DFT results

Formula & Symmetry & Case & Functional & Remark & Result \\
\hline
wurtzite aluminum nitride & No. 186 & Al-site vacancy next to a Ga dopant on an Al site, charge 0, spin 3/2, about Cs symmetry, nucleus: N with 3 Al at 1.86 Å, 3.37 Å from the atom with the most spin & DD-PBE0 on HSE06 geometries & - & isotropic part of the nitrogen-14 hyperfine tensor 10.0 MHz; dipolar hyperfine coupling T of ¹⁴N (A∥ = A$_{iso}$ + 2T) 8.86 MHz; ¹⁴N quadrupole coupling constant e²qQ/h 3.71 MHz; Voronoi atomic spin population ρ 0.569 electrons \\
sinoite (disilicon dinitride oxide) & - & O antisite on the N site next to a F dopant on an O site, charge +1, spin 1/2, about C1 symmetry, nucleus: N with 3 Si at 1.70 to 1.74 Å, 3.16 Å from the atom with the most spin & PBEsol on HSE06 geometries & this charge is never the stable one & isotropic part of the nitrogen-14 hyperfine tensor 2.36 MHz; dipolar hyperfine coupling T of ¹⁴N (A∥ = A$_{iso}$ + 2T) 0.42 MHz; ¹⁴N quadrupole coupling constant e²qQ/h -2.26 MHz; Voronoi atomic spin population ρ 0.012 electrons \\
wurtzite gallium nitride & - & O dopant on a N site next to a Fe dopant on a Ga site, charge +1, spin 5/2, about Cs symmetry, nucleus: N with 1 Fe at 1.94 Å and 3 Ga at 1.95 to 1.96 Å, 1.94 Å from the atom with the most spin, mean of 2 alike & r2SCAN on HSE06 geometries & in a test radical the isotropic part was over 25% off the all-electron value & isotropic part of the nitrogen-14 hyperfine tensor 5.96 MHz; dipolar hyperfine coupling T of ¹⁴N (A∥ = A$_{iso}$ + 2T) 1.07 MHz \\
h-boron nitride & - & N antisite on the B site next to a N antisite on the B site, at the measured lattice, charge -1, spin 1/2, about C1 symmetry, nucleus: N with 2 B at 1.42 to 1.44 Å and 1 N at 1.46 Å, 4.13 Å from the atom with the most spin & r2SCAN on HSE06 geometries & a lower, rearranged state exists; in a test radical the isotropic part was over 25% off the all-electron value & isotropic part of the nitrogen-14 hyperfine tensor 10.6 MHz; dipolar hyperfine coupling T of ¹⁴N (A∥ = A$_{iso}$ + 2T) 0.85 MHz \\
beta-silicon nitride & - & Hf dopant on a Si site next to a C dopant on a Si site, charge -3, spin 1/2, about C1 symmetry, nucleus: N with 3 Si at 1.69 to 1.81 Å, 2.67 Å from the atom with the most spin & DD-PBE0 on HSE06 geometries & - & isotropic part of the nitrogen-14 hyperfine tensor 13.6 MHz; dipolar hyperfine coupling T of ¹⁴N (A∥ = A$_{iso}$ + 2T) 1.37 MHz; ¹⁴N quadrupole coupling constant e²qQ/h -2.21 MHz; Voronoi atomic spin population ρ 0.030 electrons \\
HfZrO$_{4}$ (HZO) & No. 7 & N dopant on an O site next to a Ga dopant on a Hf site, polar orthorhombic phase, Hf and Zr in alternate (001) planes, charge -1, spin 1/2, on the O site with 2 Hf and 1 Zr at a mean 2.11 Å, about C1 symmetry, nucleus: N with 1 Ga at 1.95 Å, 1 Hf at 2.22 Å and 1 Zr at 2.25 Å, part of the defect and with the most spin & PBEsol on HSE06 geometries & this charge is never the stable one & isotropic part of the nitrogen-14 hyperfine tensor 19.5 MHz; dipolar hyperfine coupling T of ¹⁴N (A∥ = A$_{iso}$ + 2T) 35.0 MHz; ¹⁴N quadrupole coupling constant e²qQ/h 4.90 MHz; Voronoi atomic spin population ρ 0.801 electrons \\
c-indium(III) oxide & - & N dopant on an O site next to a Ga dopant on an In site, charge +3, spin 1, on the In site with 6 O at a mean 2.19 Å, about C1 symmetry, nucleus: N with 1 O at 1.25 Å and 1 Ga at 2.06 Å, part of the defect and with the most spin & HSE & the ground state is unsure & isotropic part of the nitrogen-14 hyperfine tensor 19.0 MHz; dipolar hyperfine coupling T of ¹⁴N (A∥ = A$_{iso}$ + 2T) -16.3 MHz; ¹⁴N quadrupole coupling constant e²qQ/h 1.80 MHz; η$_{Q}$ 0.51; Voronoi atomic spin population ρ 1.161 electrons; integrated s spin density inside the atomic PAW sphere 0.027 electrons \\
wurtzite zinc oxide & No. 186 & N dopant on an O site next to an Ag dopant on a Zn site, charge +1, spin 1/2, about Cs symmetry, nucleus: N with 1 O at 1.27 Å, 1 Zn at 1.99 Å and 1 Ag at 2.12 Å, part of the defect and with the most spin & HSE & this charge is never the stable one; the ground state is unsure & isotropic part of the nitrogen-14 hyperfine tensor 25.9 MHz; dipolar hyperfine coupling T of ¹⁴N (A∥ = A$_{iso}$ + 2T) 30.8 MHz; ¹⁴N quadrupole coupling constant e²qQ/h 2.29 MHz; η$_{Q}$ 0.38; Voronoi atomic spin population ρ 0.962 electrons; integrated s spin density inside the atomic PAW sphere 0.022 electrons \\
hexagonal La2O3 & P-3m1 & Al on La's site next to N on O's site, charge 0, spin 1/2, on the O site with 6 La at a mean 2.73 Å, about Cs symmetry, nucleus: N with 5 La at 2.43 to 2.75 Å, part of the defect and with the most spin & DD-PBE0 on HSE06 geometries & this charge is never the stable one & isotropic part of the nitrogen-14 hyperfine tensor 15.9 MHz; dipolar hyperfine coupling T of ¹⁴N (A∥ = A$_{iso}$ + 2T) 36.8 MHz; ¹⁴N quadrupole coupling constant e²qQ/h 5.76 MHz; Voronoi atomic spin population ρ 0.881 electrons \\